formula, space group, functional, heat of formation [eV/atom]
CoNi4V4, I4/mmm, PET-OMat-S (machine-learned potential), -0.14